Computed values

* 4H-silicon carbide (space group P63mc), defect pair of a B substitutional on Si and a B substitutional on Si, 4H polytype, 0 charge state, C1 symmetry: r2SCAN bond length B-C (the shortest at the defect) 1.604 Å, mean distance from B to 3 C neighbours (for the defect's B with the longer distance to its nearest C) 1.640 Å, net spin moment 0 μB